{"compound": "a Ga dangling bond (backed by two Sb and one O) near the interface of Al2O3 on Ga-terminated GaSb(001)", "system": "0.2 Å into the GaSb from interface 1, the upper cation-terminated (001) face of GaSb against Al2O3, total charge 0, reaction: Ga• + HF → Ga-F + H", "method": "DFT-HSE06", "remark": "one path at one site in one model; the released atom ends up bonded, not free; an end point may not be fully relaxed; the products have a lower arrangement; not checked against measurements", "final-state energy, EFS, with the bare neutral dangling bond and HF in the gas phase as the energy zero [eV]": -0.16}